Relaxed structures from a DFT study of Mn on Si's site at the 30° Shockley partial in Si (Fd-3m)

They can include metastable forms and reference structures, such as a clean host or a free molecule. Learned potentials proposed many of the starting structures, and made any amorphous part.

The defect in the dipole's cell (MnSi575, charge +1, net moment 2.2 μB), relaxed in r2SCAN:
576
Lattice="20.5541 -18.8822 0.9265 19.5229 18.8822 -0.7957 0 0 15.3992" pbc="T T T"
Si 11.992 9.032 -0.318
Si 27.571 9.816 -0.269
Si 16.5 5.889 -0.151
Si 25.384 6.671 -0.166
Si 25.363 9.02 -0.182
Si 14.228 9.823 -0.213
Si 14.248 12.196 -0.204
Si 16.553 3.532 -0.081
Si 23.229 3.528 -0.059
Si 23.174 5.882 -0.119
Si 18.726 6.668 -0.121
Si 18.706 9.025 -0.142
Si 20.93 9.806 -0.136
Si 20.939 12.164 -0.113
Si 23.158 12.949 -0.137
Si 16.494 12.96 -0.13
Si 16.547 15.32 -0.065
Si 23.195 15.306 -0.073
Si 21.021 2.74 -0.038
Si 18.791 16.109 -0.034
Si 12.383 -0.411 0.142
Si 18.925 -0.398 0.086
Si 14.556 0.389 0.072
Si 21.134 0.385 0.07
Si 12.425 -2.779 0.266
Si 25.753 -2.753 0.273
Si 28.087 -6.665 0.413
Si 10.29 -6.037 0.433
Si 10.285 -3.728 0.434
Si 30.32 -5.842 0.514
Si 30.326 -3.453 0.465
Si 8.051 -6.732 0.551
Si 5.879 -2.773 0.664
Si 32.592 -2.708 0.811
Si 5.957 -0.392 0.839
Si 3.793 0.41 0.927
Si 39.523 -0.404 1.036
Si 37.318 0.398 1.069
Si 32.789 -0.359 1.222
Si 4.066 2.764 1.156
Si 6.334 3.53 1.239
Si 6.378 5.894 1.319
Si 33.109 3.609 1.424
Si 33.131 5.946 1.478
Si 8.627 6.647 1.52
Si 28.695 6.723 1.623
Si 28.687 9.06 1.636
Si 10.876 9.839 1.582
Si 9.189 -0.624 1.713
Si 10.952 2.695 1.681
Si 30.901 2.876 1.673
Si 13.137 5.881 1.681
Si 15.355 9.035 1.726
Si 13.176 3.517 1.765
Si 26.536 3.554 1.821
Si 19.843 5.882 1.814
Si 26.499 5.905 1.755
Si 15.367 6.671 1.756
Si 22.06 6.664 1.806
Si 22.037 9.018 1.787
Si 17.588 9.811 1.777
Si 24.254 9.8 1.751
Si 24.254 12.149 1.772
Si 17.605 12.172 1.798
Si 19.835 12.954 1.818
Si 17.681 2.745 1.868
Si 24.342 2.746 1.875
Si 19.899 3.526 1.877
Si 19.885 15.312 1.884
Si 22.111 16.107 1.871
Si 15.603 -0.399 2.045
Si 22.256 -0.402 2.006
Si 28.811 -0.382 2.011
Si 11.249 0.368 2.038
Si 17.811 0.391 2.01
Si 24.45 0.392 1.989
Si 17.957 -16.121 2.083
Si 20.184 -15.324 2.067
Si 20.238 -12.966 2.147
Si 20.178 -3.538 2.12
Si 15.729 -2.754 2.131
Si 22.395 -2.756 2.131
Si 15.82 -12.16 2.2
Si 22.468 -12.182 2.166
Si 15.822 -9.811 2.228
Si 22.486 -9.822 2.198
Si 18.038 -9.029 2.192
Si 24.719 -9.044 2.247
Si 18.016 -6.675 2.182
Si 24.708 -6.682 2.229
Si 13.573 -5.907 2.242
Si 20.233 -5.893 2.174
Si 13.529 -3.553 2.192
Si 26.899 -3.532 2.236
Si 11.389 -9.067 2.347
Si 26.938 -5.895 2.31
Si 9.171 -2.884 2.325
Si 29.122 -2.711 2.321
Si 30.878 0.613 2.267
Si 29.201 -9.853 2.406
Si 11.377 -6.728 2.369
Si 31.45 -6.662 2.468
Si 6.944 -5.958 2.494
Si 6.962 -3.619 2.54
Si 33.698 -5.903 2.648
Si 33.744 -3.539 2.714
Si 7.258 0.365 2.691
Si 36.011 -2.773 2.798
Si 2.717 -0.406 2.838
Si 0.525 0.399 2.877
Si 36.283 -0.417 3.002
Si 34.117 0.388 3.064
Si 7.479 2.705 3.148
Si 34.199 2.764 3.293
Si 32.028 6.719 3.422
Si 9.749 3.433 3.537
Si 9.754 5.824 3.479
Si 11.993 9.029 3.534
Si 29.792 3.721 3.56
Si 29.788 6.028 3.553
Si 11.989 6.648 3.58
Si 14.232 9.81 3.642
Si 27.58 9.818 3.587
Si 14.32 2.738 3.732
Si 27.653 2.771 3.739
Si 16.494 5.888 3.701
Si 23.179 5.886 3.733
Si 18.721 6.667 3.73
Si 25.389 6.681 3.686
Si 18.705 9.026 3.708
Si 25.366 9.03 3.67
Si 20.93 9.808 3.714
Si 14.256 12.177 3.657
Si 20.943 12.167 3.736
Si 16.497 12.951 3.727
Si 23.166 12.951 3.711
Si 21.024 2.743 3.815
Si 16.546 3.528 3.772
Si 23.231 3.531 3.795
Si 16.554 15.311 3.797
Si 23.214 15.31 3.772
Si 18.792 16.105 3.823
Si 18.952 -0.395 3.935
Si 25.525 -0.4 3.947
Si 21.154 0.39 3.925
Si 27.696 0.406 3.906
Si 21.276 -16.117 3.984
Si 16.882 -15.315 4.031
Si 23.518 -15.323 4.013
Si 19.059 -2.75 4.035
Si 12.231 -0.427 4.048
Si 14.446 0.387 3.954
Si 16.918 -12.959 4.106
Si 23.577 -12.963 4.093
Si 19.138 -12.174 4.081
Si 19.147 -9.816 4.114
Si 21.371 -9.035 4.12
Si 21.352 -6.678 4.108
Si 16.905 -5.892 4.108
Si 23.577 -5.9 4.139
Si 16.85 -3.539 4.057
Si 23.526 -3.543 4.078
Si 12.418 -2.774 4.123
Si 25.746 -2.749 4.124
Si 25.819 -12.189 4.161
Si 12.509 -9.833 4.244
Si 25.845 -9.821 4.185
Si 14.715 -9.029 4.163
Si 14.694 -6.68 4.156
Si 28.085 -9.042 4.303
Si 28.093 -6.662 4.258
Si 10.246 -5.914 4.29
Si 10.226 -3.553 4.297
Si 30.345 -3.454 4.299
Si 8.045 -6.721 4.406
Si 30.331 -5.842 4.355
Si 5.919 -2.795 4.508
Si 32.634 -2.738 4.636
Si 6.132 -0.431 4.628
Si 3.922 0.391 4.731
Si 30.942 0.61 4.729
Si 39.514 -0.41 4.924
Si 33.003 -0.407 4.965
Si 37.33 0.397 4.972
Si 4.083 2.754 4.997
Si 6.346 3.519 5.073
Si 33.139 3.614 5.241
Si 6.386 5.887 5.16
Si 33.143 5.951 5.32
Si 30.94 2.864 5.381
Si 8.632 6.645 5.365
Si 10.875 9.841 5.431
Si 10.924 2.681 5.546
Si 13.127 5.871 5.536
Si 28.695 6.732 5.51
Si 28.687 9.066 5.506
Si 13.16 3.502 5.62
Si 26.5 5.903 5.607
Si 15.361 6.663 5.611
Si 15.353 9.028 5.583
Si 22.036 9.019 5.638
Si 17.588 9.806 5.63
Si 24.252 9.8 5.604
Si 24.248 12.148 5.628
Si 29.006 -0.352 5.746
Si 17.685 2.748 5.717
Si 24.347 2.745 5.727
Si 19.901 3.528 5.728
Si 26.543 3.551 5.659
Si 19.844 5.884 5.664
Si 22.062 6.665 5.656
Si 17.609 12.166 5.651
Si 19.839 12.952 5.668
Si 19.894 15.31 5.735
Si 22.122 16.108 5.716
Si 17.832 0.394 5.841
Si 17.962 -16.117 5.939
Si 20.186 -15.318 5.923
Si 15.635 -0.399 5.856
Si 22.254 -0.401 5.878
Si 24.453 0.391 5.866
Si 20.24 -12.96 5.999
Si 15.83 -12.154 6.045
Si 22.469 -12.174 6.018
Si 22.49 -9.814 6.049
Si 18.042 -9.025 6.044
Si 18.017 -6.672 6.036
Si 20.234 -5.891 6.027
Si 13.536 -3.555 6.042
Si 20.178 -3.536 5.973
Si 15.734 -2.753 5.974
Si 22.395 -2.755 5.984
Si 11.093 0.349 5.988
Si 15.826 -9.805 6.079
Si 24.723 -9.034 6.098
Si 24.718 -6.67 6.077
Si 13.578 -5.907 6.085
Si 26.924 -3.512 6.077
Si 11.389 -9.065 6.173
Si 11.38 -6.729 6.171
Si 26.953 -5.88 6.154
Si 29.16 -2.689 6.15
Si 29.203 -9.855 6.254
Si 31.447 -6.658 6.319
Si 9.145 -2.874 6.303
Si 6.937 -5.962 6.356
Si 6.944 -3.624 6.424
Si 33.698 -5.911 6.501
Si 33.747 -3.55 6.567
Si 2.782 -0.405 6.645
Si 7.091 0.394 6.644
Si 36.006 -2.772 6.654
Si 0.588 0.398 6.704
Si 36.217 -0.41 6.878
Si 34.035 0.42 6.927
Si 9.142 -0.621 6.957
Si 7.449 2.724 7.019
Si 34.177 2.78 7.143
Si 9.746 5.831 7.333
Si 32.035 6.72 7.266
Si 9.733 3.442 7.393
Si 29.855 3.568 7.372
Si 29.832 5.919 7.385
Si 11.984 6.652 7.432
Si 11.991 9.033 7.385
Si 27.573 9.813 7.446
Si 25.386 6.671 7.537
Si 25.363 9.02 7.521
Si 14.23 9.815 7.497
Si 14.254 12.185 7.515
Si 14.331 2.737 7.579
Si 27.671 2.773 7.575
Si 16.551 3.534 7.621
Si 23.233 3.527 7.645
Si 16.498 5.891 7.552
Si 23.176 5.882 7.585
Si 18.724 6.669 7.581
Si 18.705 9.027 7.561
Si 20.929 9.808 7.566
Si 20.937 12.165 7.59
Si 16.498 12.953 7.576
Si 23.157 12.95 7.565
Si 16.556 15.312 7.648
Si 23.193 15.307 7.63
Si 27.873 0.431 7.692
Si 21.024 2.741 7.666
Si 18.799 16.107 7.672
Si 21.29 -16.116 7.831
Si 12.38 -0.411 7.843
Si 18.928 -0.396 7.797
Si 25.658 -0.392 7.764
Si 14.552 0.39 7.774
Si 21.14 0.387 7.788
Si 16.873 -15.316 7.883
Si 23.529 -15.325 7.855
Si 23.583 -12.964 7.938
Si 19.137 -12.173 7.932
Si 16.844 -3.536 7.909
Si 23.54 -3.534 7.924
Si 19.054 -2.75 7.887
Si 16.916 -12.959 7.956
Si 25.825 -12.194 8.005
Si 19.15 -9.815 7.964
Si 25.848 -9.824 8.033
Si 14.711 -9.032 8.014
Si 21.374 -9.032 7.971
Si 14.686 -6.682 8.009
Si 21.36 -6.673 7.957
Si 16.897 -5.891 7.96
Si 23.587 -5.893 7.987
Si 12.423 -2.779 7.967
Si 25.768 -2.745 7.966
Si 12.497 -9.817 8.093
Si 28.093 -6.661 8.107
Si 10.289 -6.036 8.135
Si 10.284 -3.727 8.135
Si 30.338 -3.442 8.149
Si 28.086 -9.042 8.151
Si 30.327 -5.834 8.207
Si 8.051 -6.734 8.259
Si 5.877 -2.772 8.367
Si 32.625 -2.749 8.484
Si 5.953 -0.391 8.542
Si 3.787 0.41 8.632
Si 32.965 -0.423 8.823
Si 39.559 -0.408 8.751
Si 37.369 0.395 8.797
Si 4.065 2.764 8.858
Si 6.333 3.53 8.94
Si 6.378 5.895 9.019
Si 33.132 3.609 9.109
Si 33.142 5.946 9.168
Si 8.627 6.649 9.22
Si 30.933 2.853 9.313
Si 28.716 6.688 9.331
Si 28.697 9.035 9.345
Si 10.874 9.847 9.283
Si 9.186 -0.624 9.413
Si 10.951 2.695 9.381
Si 13.135 5.882 9.383
Si 15.354 9.034 9.435
Si 13.174 3.518 9.465
Si 26.556 3.542 9.505
Si 19.843 5.882 9.515
Si 26.51 5.894 9.451
Si 15.366 6.671 9.46
Si 22.061 6.664 9.507
Si 22.037 9.018 9.488
Si 17.587 9.812 9.481
Si 24.254 9.799 9.453
Si 24.254 12.149 9.473
Si 17.603 12.172 9.506
Si 19.833 12.954 9.523
Si 17.681 2.745 9.569
Si 24.36 2.741 9.571
Si 19.899 3.526 9.577
Si 19.885 15.312 9.593
Si 22.11 16.108 9.576
Si 15.6 -0.4 9.746
Si 22.306 -0.399 9.707
Si 28.939 -0.366 9.69
Si 11.246 0.369 9.738
Si 17.806 0.391 9.712
Si 24.527 0.39 9.685
Si 31.065 0.568 9.67
Si 17.964 -16.119 9.785
Si 20.189 -15.321 9.77
Si 20.242 -12.963 9.848
Si 20.186 -3.533 9.82
Si 15.728 -2.755 9.832
Si 22.407 -2.753 9.83
Si 15.829 -12.157 9.897
Si 22.471 -12.179 9.866
Si 15.826 -9.808 9.927
Si 22.49 -9.818 9.898
Si 18.042 -9.025 9.892
Si 24.723 -9.039 9.947
Si 18.02 -6.672 9.882
Si 24.715 -6.676 9.927
Si 13.572 -5.908 9.943
Si 20.239 -5.889 9.874
Si 13.528 -3.554 9.893
Si 26.917 -3.525 9.927
Si 11.39 -9.069 10.048
Si 26.948 -5.89 10.005
Si 9.17 -2.883 10.025
Si 29.146 -2.708 10.019
Si 29.201 -9.85 10.106
Si 11.376 -6.73 10.07
Si 31.446 -6.65 10.171
Si 6.943 -5.957 10.198
Si 6.962 -3.618 10.242
Si 33.693 -5.89 10.358
Si 33.73 -3.521 10.43
Si 7.256 0.367 10.392
Si 36.006 -2.768 10.502
Si 2.716 -0.405 10.551
Si 0.523 0.399 10.601
Si 36.292 -0.416 10.715
Si 34.115 0.372 10.76
Si 7.478 2.707 10.848
Si 34.191 2.748 10.986
Si 32.035 6.703 11.118
Si 9.749 3.434 11.237
Si 9.753 5.826 11.178
Si 11.991 9.033 11.234
Si 29.837 3.619 11.272
Si 29.816 5.959 11.261
Si 11.987 6.652 11.28
Si 14.227 9.82 11.347
Si 27.584 9.806 11.286
Si 14.319 2.737 11.431
Si 27.66 2.772 11.438
Si 16.494 5.886 11.401
Si 23.184 5.881 11.43
Si 18.721 6.666 11.43
Si 25.395 6.672 11.381
Si 18.705 9.025 11.409
Si 25.369 9.023 11.367
Si 20.929 9.808 11.414
Si 14.246 12.192 11.366
Si 20.944 12.166 11.437
Si 16.489 12.96 11.431
Si 23.166 12.951 11.412
Si 21.03 2.741 11.511
Si 16.545 3.527 11.472
Si 23.239 3.526 11.489
Si 16.539 15.32 11.505
Si 23.215 15.31 11.474
Si 18.781 16.107 11.528
Si 18.961 -0.397 11.627
Si 21.168 0.387 11.613
Si 27.825 0.419 11.642
Si 21.275 -16.116 11.689
Si 16.873 -15.319 11.732
Si 23.517 -15.323 11.716
Si 19.06 -2.752 11.733
Si 12.229 -0.429 11.747
Si 25.621 -0.407 11.652
Si 14.442 0.386 11.653
Si 16.917 -12.963 11.806
Si 23.577 -12.963 11.794
Si 19.137 -12.174 11.781
Si 19.148 -9.816 11.814
Si 21.373 -9.033 11.82
Si 21.357 -6.674 11.807
Si 16.904 -5.895 11.807
Si 23.585 -5.895 11.838
Si 16.851 -3.541 11.756
Si 23.538 -3.536 11.776
Si 12.417 -2.775 11.823
Si 25.769 -2.756 11.824
Si 25.818 -12.189 11.861
Si 12.508 -9.844 11.943
Si 25.844 -9.821 11.886
Si 14.713 -9.036 11.863
Si 14.694 -6.685 11.856
Si 28.082 -9.041 12.004
Si 28.088 -6.662 11.96
Si 10.246 -5.916 11.99
Si 10.226 -3.555 11.997
Si 30.327 -3.45 12.011
Si 8.048 -6.728 12.105
Si 30.32 -5.838 12.062
Mn 30.536 0.655 12.061
Si 5.919 -2.792 12.208
Si 32.576 -2.659 12.317
Si 6.134 -0.43 12.33
Si 3.925 0.392 12.436
Si 39.484 -0.407 12.644
Si 32.741 -0.262 12.556
Si 37.288 0.398 12.701
Si 4.084 2.755 12.698
Si 6.347 3.52 12.773
Si 33.105 3.569 12.944
Si 6.386 5.888 12.86
Si 33.125 5.92 13.021
Si 8.632 6.647 13.065
Si 10.874 9.845 13.132
Si 10.924 2.681 13.246
Si 30.919 2.765 13.178
Si 13.127 5.871 13.235
Si 28.706 6.701 13.204
Si 28.693 9.043 13.2
Si 13.16 3.503 13.318
Si 26.502 5.898 13.305
Si 15.36 6.663 13.309
Si 15.353 9.028 13.28
Si 22.037 9.016 13.335
Si 17.587 9.807 13.328
Si 24.253 9.797 13.3
Si 24.25 12.146 13.325
Si 17.607 12.168 13.349
Si 17.686 2.745 13.413
Si 24.349 2.743 13.424
Si 19.903 3.527 13.422
Si 26.545 3.546 13.364
Si 19.845 5.882 13.361
Si 22.063 6.663 13.351
Si 19.838 12.953 13.367
Si 19.892 15.311 13.433
Si 22.12 16.108 13.415
Si 17.833 0.392 13.531
Si 24.472 0.389 13.546
Si 17.949 -16.117 13.643
Si 20.177 -15.32 13.625
Si 15.635 -0.401 13.55
Si 22.267 -0.404 13.56
Si 20.236 -12.962 13.701
Si 15.816 -12.174 13.746
Si 22.466 -12.175 13.719
Si 22.488 -9.814 13.749
Si 18.035 -9.034 13.743
Si 18.013 -6.678 13.735
Si 20.232 -5.895 13.726
Si 13.535 -3.558 13.741
Si 20.178 -3.539 13.671
Si 15.733 -2.755 13.672
Si 22.397 -2.758 13.68
Si 29.029 -0.307 13.658
Si 11.095 0.349 13.687
Si 15.817 -9.82 13.778
Si 24.723 -9.035 13.799
Si 24.717 -6.67 13.779
Si 13.577 -5.911 13.784
Si 26.926 -3.509 13.787
Si 11.39 -9.073 13.871
Si 11.38 -6.735 13.87
Si 26.953 -5.88 13.86
Si 29.161 -2.674 13.876
Si 29.202 -9.852 13.954
Si 31.44 -6.654 14.021
Si 9.146 -2.873 14.002
Si 6.938 -5.96 14.051
Si 6.945 -3.623 14.12
Si 33.676 -5.865 14.195
Si 33.702 -3.482 14.26
Si 2.777 -0.405 14.346
Si 7.096 0.395 14.343
Si 35.972 -2.752 14.353
Si 0.581 0.398 14.405
Si 36.071 -0.383 14.574
Si 33.827 0.434 14.623
Si 9.146 -0.621 14.657
Si 7.451 2.725 14.718
Si 34.148 2.775 14.858
Si 9.747 5.831 15.032
Si 32.026 6.707 14.969
Si 9.735 3.443 15.093
Si 29.83 3.552 15.118
Si 29.821 5.911 15.102
Si 11.985 6.651 15.13
Si 14.333 2.737 15.277
Si 27.641 2.772 15.298
Si 21.287 -16.117 15.53
Si 25.578 -0.404 15.488
Si 27.761 0.425 15.455
Si 16.852 -15.324 15.586
Si 23.527 -15.325 15.554
Si 23.582 -12.965 15.638
Si 19.128 -12.179 15.632
Si 16.843 -3.538 15.607
Si 23.529 -3.542 15.625
Si 19.053 -2.752 15.584
Si 16.905 -12.966 15.659
Si 25.824 -12.195 15.705
Si 19.144 -9.821 15.664
Si 25.845 -9.826 15.733
Si 14.707 -9.038 15.713
Si 21.369 -9.037 15.67
Si 14.683 -6.686 15.708
Si 21.353 -6.679 15.657
Si 16.895 -5.894 15.658
Si 23.579 -5.899 15.688
Si 12.493 -9.827 15.792
Si 28.083 -9.045 15.853
